Simulation summary

1. La$_5$BiSe$_4$ in I4/m, no. 87: r2SCAN calculated band gap 0.00 eV
2. Fe$_2$Co$_3$Pt in P$\bar{3}$m1, no. 164, uniaxially strained by -1.2% along [0001]: PBEsol unit cell dimension a 4.016 Å, length of lattice vector c 4.951 Å, ρ 11.61 g/cm^3, nearest-neighbor distance averaged over all atoms 2.394 Å, minimum first-shell coordination distance d$_{min}$ of Co 2.353 Å, longest Co–X distance (X = first-shell neighbor) 2.709 Å
3. Pb$_6$S$_2$SeTe$_3$ in Pmmm, no. 47: r2SCAN E$_{form}$ -0.53 eV/atom
4. Zr$_3$NbMg$_2$C$_2$ in P3m1, no. 156: N12 atomic volume 17.6 Å^3/atom
5. C$_5$H$_9$I$_4$Hg$_2$NO$_2$ in P1, no. 1: HSE06+D3 electron effective mass 0.88 m0
6. MgHF in Ima2, no. 46: LDA (remark: doubtful: it includes the strain energy of another functional's geometry) E$_{form}$ -2.01 eV/atom
7. YScTl$_2$Te$_4$ in P2/m, no. 10: vdW-DF-cx atomic volume 32.5 Å^3/atom
8. ordered Sn$_2$Te$_{2.5}$S$_{0.5}$ in C2/m, no. 12: PET-MAD-S 1.6 (machine-learned potential) (remark: doubtful: it relaxed to a cell whose proportions differ from the given one's by over 8%; without LO-TO splitting) highest phonon wavenumber at q = 0 (without LO–TO splitting) 166 1/cm
9. C$_6$H$_2$F$_4$O$_2$ in P2$_1$/c, no. 14, +3% isotropic strain within the (010) plane: PET-MAD-S 1.6+D3(BJ) (machine-learned potential) softest optical mode frequency at q = 0 (negative if unstable) 40.65 1/cm
10. Co$_2$ScO$_6$ in P$\bar{3}$1m, no. 162, at the lattice parameters of Co$_2$BiO$_6$: r2SCAN net spin moment 0.33 μB per atom
11. CrRh3 in Pm-3m, +1% biaxial strain in the (001) plane: LDA local orbital moment on the most magnetic species -0.009 Bohr magnetons, ΔE vs. the undeformed cell 4.009 meV per atom, direction-averaged in-plane stress σ$_{ip}$ (positive for tension) 4.853 GPa
12. H$_4$SnNI$_3$ in R3, no. 146: r2SCAN E$_{form}$ -0.56 eV/atom
13. NiCo$_6$Ag in P4/mmm, no. 123, P = 3 GPa: PBEsol net spin moment 1.33 μB per atom
14. Sr2Pd4As3 in I-4m2, -0.5% biaxial strain in the (001) plane: r2SCAN unit cell dimension a 4.316 Å, length of lattice vector c 20.05 Å, ρ 7.341 g/cm^3, nearest-neighbor distance averaged over all atoms 2.655 Å, minimum first-shell coordination distance d$_{min}$ of Sr 3.253 Å, longest Sr–X distance (X = first-shell neighbor) 3.529 Å
15. cesium hexabromouranate(IV) (Cs2UBr6) in No. 225: r2SCAN (remark: doubtful: the cells may be in different spin or electronic states, so their differences needn't come from the stated change) density of electronic states g(E) within roughly 0.2 eV on either side of the Fermi level 0.947 states/eV per atom, max. atomic spin moment m$_s$ 1.998 Bohr magnetons
16. SrCu$_2$Se$_4$ in I4$_1$/a, no. 88: r2SCAN (remark: doubtful: two programs disagree under PBEsol) unit cell dimension a 7.753 Å